DFT results

We ran r2SCAN meta-GGA on the (010) surface of SrSnS2 (P21/c) (11.7 Å film) and found that its mean distance to the nearest neighbour is 2.680 Å, its distance between the film's outermost nuclei is 8.877 Å and its shortest distance between two atoms is 2.560 Å.